Simulation summary

According to DFT (r2SCAN), HoCd4 (Imma, orthorhombic) (remark: 4f moments left out) has a net magnetic moment μ of 0.00 Bohr magnetons per atom. According to r²SCAN+rVV10, Ba3Y4O9 (R-3m) has a net magnetic moment μ of 0.00 Bohr magnetons per atom. According to DFT (r2SCAN), LaNiO2(O2) (P-1) has a net magnetic moment μ of 0.00 Bohr magnetons per atom. According to hybrid DFT (HSE06), Li5TiAs3 (P21/c, monoclinic) has a net magnetic moment μ of 0.00 Bohr magnetons per atom. According to r²SCAN+rVV10, anti-Ruddlesden-Popper Sr4Sb2O (I4/mmm, tetragonal) has a net magnetic moment μ of 0.00 Bohr magnetons per atom. At the DFT (r2SCAN) level, rubidium tetrafluoroaluminate (P4/mbm, tetragonal) shows a net magnetic moment μ of 0.00 Bohr magnetons per atom. At the DFT (r2SCAN) level, Ag2HfS3 (Cmce, orthorhombic) shows a net magnetic moment μ of 0.00 Bohr magnetons per atom. At the r²SCAN+U level, TiV3O9 (P21, monoclinic) (remark: the magnetic order is undecided) shows a net magnetic moment μ of 0.08 Bohr magnetons per atom.